At the r2SCAN level, Ba2ZnSe2F2 (space group P-4m2) shows a strongest Raman line of 210 cm-1, a strongest Raman line percent of area of 29, a strongest Raman line efficiency of 81 ×10⁻⁹ per cm per sr, a total Raman efficiency of 280 ×10⁻⁹ per cm per sr and a mean electronic permittivity of 4.57. According to r2SCAN, BaAs2O6 (space group C2/c) has a strongest Raman line of 882 cm-1, a strongest Raman line percent of area of 21, a strongest Raman line efficiency of 120 ×10⁻⁹ per cm per sr, a total Raman efficiency of 580 ×10⁻⁹ per cm per sr and a mean electronic permittivity of 3.17. According to r2SCAN, KSmP2S6 (space group P21) has a strongest Raman line of 380 cm-1, a strongest Raman line percent of area of 26, a strongest Raman line efficiency of 720 ×10⁻⁹ per cm per sr, a total Raman efficiency of 2800 ×10⁻⁹ per cm per sr and a mean electronic permittivity of 4.70. At the r2SCAN level, CaAlSiH (space group P3m1) shows a strongest Raman line of 171 cm-1, a strongest Raman line percent of area of 41, a strongest Raman line efficiency of 2900 ×10⁻⁹ per cm per sr, a total Raman efficiency of 7100 ×10⁻⁹ per cm per sr and a mean electronic permittivity of 12.11. At the r²SCAN+rVV10 and r²SCAN level, BiInSe3 (space group Cmc2_1) shows a strongest Raman line of 203 cm-1, a strongest Raman line percent of area of 21, a strongest Raman line efficiency of 9400 ×10⁻⁹ per cm per sr, a total Raman efficiency of 44000 ×10⁻⁹ per cm per sr and a mean electronic permittivity of 10.30. According to r²SCAN+rVV10 and r²SCAN, SnC2O4 (space group C2/c) has a strongest Raman line of 108 cm-1, a strongest Raman line percent of area of 22, a strongest Raman line efficiency of 180 ×10⁻⁹ per cm per sr, a total Raman efficiency of 820 ×10⁻⁹ per cm per sr and a mean electronic permittivity of 3.38. At the r2SCAN level, AgZnScF6 (space group P-31c) shows a strongest Raman line of 487 cm-1, a strongest Raman line percent of area of 33, a strongest Raman line efficiency of 35 ×10⁻⁹ per cm per sr, a total Raman efficiency of 110 ×10⁻⁹ per cm per sr and a mean electronic permittivity of 2.41. At the r²SCAN+rVV10 and r²SCAN level, SrGeSe2 (space group Pmc21) shows a strongest Raman line of 102 cm-1, a strongest Raman line percent of area of 78, a strongest Raman line efficiency of 64000 ×10⁻⁹ per cm per sr, a total Raman efficiency of 82000 ×10⁻⁹ per cm per sr and a mean electronic permittivity of 9.65. According to r2SCAN, Mg5CdO6 (space group C2/m) has a strongest Raman line of 589 cm-1, a strongest Raman line percent of area of 37, a strongest Raman line efficiency of 18 ×10⁻⁹ per cm per sr, a total Raman efficiency of 48 ×10⁻⁹ per cm per sr and a mean electronic permittivity of 3.35. According to r²SCAN+rVV10 and r²SCAN, In3AsS3 (space group Cm) has a strongest Raman line of 147 cm-1, a strongest Raman line percent of area of 32, a strongest Raman line efficiency of 2200 ×10⁻⁹ per cm per sr, a total Raman efficiency of 6800 ×10⁻⁹ per cm per sr and a mean electronic permittivity of 6.64. According to r2SCAN, CaBi2TiO6 (space group R3) has a strongest Raman line of 80 cm-1, a strongest Raman line percent of area of 23, a strongest Raman line efficiency of 830 ×10⁻⁹ per cm per sr, a total Raman efficiency of 3600 ×10⁻⁹ per cm per sr and a mean electronic permittivity of 5.59. According to r2SCAN, HfTi2Pd4Sb4 (space group I-42m) has a strongest Raman line of 168 cm-1, a strongest Raman line percent of area of 20, a strongest Raman line efficiency of 2800 ×10⁻⁹ per cm per sr, a total Raman efficiency of 14000 ×10⁻⁹ per cm per sr and a mean electronic permittivity of 19.31. According to r2SCAN, Zn2In2O5 (space group R3m) has a strongest Raman line of 514 cm-1, a strongest Raman line percent of area of 79, a strongest Raman line efficiency of 360 ×10⁻⁹ per cm per sr, a total Raman efficiency of 450 ×10⁻⁹ per cm per sr and a mean electronic permittivity of 4.44. According to r2SCAN, MgGa2GeN4 (space group I-42m) has a strongest Raman line of 582 cm-1, a strongest Raman line percent of area of 25, a strongest Raman line efficiency of 48 ×10⁻⁹ per cm per sr, a total Raman efficiency of 190 ×10⁻⁹ per cm per sr and a mean electronic permittivity of 5.13. At the r2SCAN level, CeHf3O8 (space group P1) shows a strongest Raman line of 645 cm-1, a strongest Raman line percent of area of 14, a strongest Raman line efficiency of 200 ×10⁻⁹ per cm per sr, a total Raman efficiency of 1400 ×10⁻⁹ per cm per sr and a mean electronic permittivity of 5.36. At the r2SCAN level, Ca2Ta2O7 (space group Fd-3m) shows a strongest Raman line of 518 cm-1, a strongest Raman line percent of area of 54, a strongest Raman line efficiency of 170 ×10⁻⁹ per cm per sr, a total Raman efficiency of 310 ×10⁻⁹ per cm per sr and a mean electronic permittivity of 4.48. At the r²SCAN+rVV10 and r²SCAN level, CaLaAsS (space group R3m) shows a strongest Raman line of 166 cm-1, a strongest Raman line percent of area of 27, a strongest Raman line efficiency of 2000 ×10⁻⁹ per cm per sr, a total Raman efficiency of 7400 ×10⁻⁹ per cm per sr and a mean electronic permittivity of 8.05. At the r²SCAN+rVV10 and r²SCAN level, BaAg2SiTe3S (space group Cm) shows a strongest Raman line of 222 cm-1, a strongest Raman line percent of area of 46, a strongest Raman line efficiency of 3000 ×10⁻⁹ per cm per sr, a total Raman efficiency of 6500 ×10⁻⁹ per cm per sr and a mean electronic permittivity of 7.54. According to r²SCAN+rVV10 and r²SCAN, CdIn4P4S (space group R3m) has a strongest Raman line of 332 cm-1, a strongest Raman line percent of area of 22, a strongest Raman line efficiency of 630 ×10⁻⁹ per cm per sr, a total Raman efficiency of 2900 ×10⁻⁹ per cm per sr and a mean electronic permittivity of 8.76. At the r2SCAN level, RbOH·H2O (space group Cmc2_1) shows a strongest Raman line of 3679 cm-1, a strongest Raman line percent of area of 29, a strongest Raman line efficiency of 52 ×10⁻⁹ per cm per sr, a total Raman efficiency of 180 ×10⁻⁹ per cm per sr and a mean electronic permittivity of 2.31. At the r2SCAN level, Zn2OSe (space group I-42d) shows a strongest Raman line of 190 cm-1, a strongest Raman line percent of area of 57, a strongest Raman line efficiency of 1000 ×10⁻⁹ per cm per sr, a total Raman efficiency of 1800 ×10⁻⁹ per cm per sr and a mean electronic permittivity of 6.06. According to r2SCAN, SrCeO3 (space group Pnma) has a strongest Raman line of 316 cm-1, a strongest Raman line percent of area of 20, a strongest Raman line efficiency of 180 ×10⁻⁹ per cm per sr, a total Raman efficiency of 910 ×10⁻⁹ per cm per sr and a mean electronic permittivity of 4.76. According to r2SCAN, KLiSO4 (space group P31c) has a strongest Raman line of 1008 cm-1, a strongest Raman line percent of area of 58, a strongest Raman line efficiency of 55 ×10⁻⁹ per cm per sr, a total Raman efficiency of 95 ×10⁻⁹ per cm per sr and a mean electronic permittivity of 2.19. According to r2SCAN, LaSnSbO6 (space group P312) has a strongest Raman line of 671 cm-1, a strongest Raman line percent of area of 49, a strongest Raman line efficiency of 160 ×10⁻⁹ per cm per sr, a total Raman efficiency of 340 ×10⁻⁹ per cm per sr and a mean electronic permittivity of 3.69.